Calculated properties

| formula | space group | system | theory | result | measured |
|---|---|---|---|---|---|
| monoclinic O6 Rh1 W1 Y1 | P2₁/c | - | r2SCAN | density 7.39 g/cm³; E_compound − E_competing phases 3 meV atom⁻¹; cohesive energy 6.27 eV atom⁻¹ | - |
| monoclinic Ba1 Hf1 La1 O6 Y1 | P2₁ | - | r2SCAN | density 7.11 g/cm³; E_compound − E_competing phases 22 meV atom⁻¹; cohesive energy 7.04 eV atom⁻¹ | - |
| orthorhombic Be1 Si3 Tm2 | Fmmm | - | r2SCAN | density 6.97 g/cm³; E_compound − E_competing phases 12 meV atom⁻¹; DOS at EF 0.19 per eV per atom | - |
| monoclinic Na1 Si2 W1 | P2₁/c | - | r2SCAN | density 6.00 g/cm³; E_compound − E_competing phases 66 meV atom⁻¹; cohesive energy 4.76 eV atom⁻¹; DOS at EF 0.35 per eV per atom | - |
| monoclinic Ge2 Ta1 V1 | P2₁ | - | r2SCAN | density 10.07 g/cm³; E_compound − E_competing phases 97 meV atom⁻¹; cohesive energy 5.35 eV atom⁻¹; DOS at EF 0.40 per eV per atom | - |
| tetragonal Cr1 Fe1 O4 | I4₁md | - | r²SCAN+U | density 4.92 g/cm³; E_compound − E_competing phases 127 meV atom⁻¹; DOS at EF 0.21 per eV per atom | - |
| tetragonal Hf5 Mn1 Sb2 | I4/mcm | - | r2SCAN | density 11.95 g/cm³; E_compound − E_competing phases 5 meV atom⁻¹; cohesive energy 5.47 eV atom⁻¹; DOS at EF 0.75 per eV per atom | - |
| La3MoO6 | R-3 | - | r²SCAN+U | density 6.12 g/cm³; E_compound − E_competing phases 45 meV atom⁻¹ | - |
| monoclinic Cr14 La14 O39 | C2 | - | r²SCAN+U | density 6.67 g/cm³; E_compound − E_competing phases 48 meV atom⁻¹ | - |
| AlPO4 | I-4 | - | r2SCAN | density 2.19 g/cm³; E_compound − E_competing phases 7 meV atom⁻¹; cohesive energy 5.91 eV atom⁻¹ | AlPO4 (berlinite, P3121): density 2.64 g/cm³ |
| cubic Mo1 N2 Sc1 | Fd3̄m | no spin | r2SCAN | density 6.71 g/cm³; cohesive energy 6.10 eV atom⁻¹; DOS at EF 0.378 per eV per atom | - |
| tetragonal Ba1 Cu2 O3 | I4₁/amd | - | r2SCAN | density 6.02 g/cm³; E_compound − E_competing phases 40 meV atom⁻¹; cohesive energy 4.52 eV atom⁻¹ | - |
| triclinic Ga3 La1 O3 | P1 | - | r2SCAN | density 5.53 g/cm³; cohesive energy 4.88 eV atom⁻¹; DOS at EF 0.071 per eV per atom | - |
| monoclinic Al4 C2 Ge1 | P2₁ | - | r2SCAN | density 2.96 g/cm³; E_compound − E_competing phases 247 meV atom⁻¹; cohesive energy 4.68 eV atom⁻¹ | - |
| monoclinic C1 Cu1 Nb1 O5 | C2/c | - | r²SCAN+rVV10 | density 4.82 g/cm³; E_compound − E_competing phases 71 meV atom⁻¹; cohesive energy 5.95 eV atom⁻¹ | - |
| orthorhombic Fe3 Na1 O5 | Pnnm | - | r²SCAN+U | density 4.61 g/cm³; E_compound − E_competing phases 17 meV atom⁻¹ | - |
| Cr2CuAs2 | P21/m | - | r²SCAN+rVV10 | density 6.81 g/cm³; E_compound − E_competing phases 41 meV atom⁻¹; cohesive energy 3.84 eV atom⁻¹; DOS at EF 0.39 per eV per atom | - |
| orthorhombic Mg1 Sc5 Si1 | Cmcm | - | r2SCAN | density 2.88 g/cm³; E_compound − E_competing phases 63 meV atom⁻¹; cohesive energy 4.05 eV atom⁻¹; DOS at EF 0.80 per eV per atom | - |
| monoclinic Au2 O1 Se4 Zr1 | P2₁/m | - | r²SCAN+rVV10 | density 8.10 g/cm³; E_compound − E_competing phases 48 meV atom⁻¹; cohesive energy 4.43 eV atom⁻¹ | - |
| monoclinic Ti5 W1 | C2/m | - | LDA | density 7.47 g/cm³; E_compound − E_competing phases 62 meV atom⁻¹; DOS at EF 1.43 per eV per atom | - |
| Hg3Cd4Te6I2 | Cm | - | r²SCAN+rVV10 | density 6.45 g/cm³; E_compound − E_competing phases 30 meV atom⁻¹; cohesive energy 2.08 eV atom⁻¹ | - |
| ThCu5Sb3 | Cmcm | - | r²SCAN+rVV10 | density 9.00 g/cm³; E_compound − E_competing phases 157 meV atom⁻¹; cohesive energy 4.10 eV atom⁻¹; DOS at EF 0.14 per eV per atom | - |
| CaCr2Bi2 | P-3m1 | - | r2SCAN | density 6.65 g/cm³; E_compound − E_competing phases 175 meV atom⁻¹; cohesive energy 2.92 eV atom⁻¹; DOS at EF 0.30 per eV per atom | - |
| rhombohedral F12 In1 Mo3 | R3̄m | - | r2SCAN | density 3.12 g/cm³; E_compound − E_competing phases 31 meV atom⁻¹; cohesive energy 4.46 eV atom⁻¹ | - |